According to HSE06 ΔSCF on r²SCAN+rVV10 geometries, a C atom (bonded to H, 2 C and Ru, and to Si of the surface) of intact adsorbed (benzene)(1,3-cyclohexadiene)ruthenium on dried amorphous SiO2, with strained, exposed Si and 1.4 free OH per nm² (coverage 0.69 per nm²) (remark: its lab check passed, but had no case like this; one small patch, and a learned potential made the glass; the surface is metastable, as it has a lower form) has a BE(C 1s) relative to E_vac of the surface prior to adsorption (single-line experimental calibration) of 291.16 eV.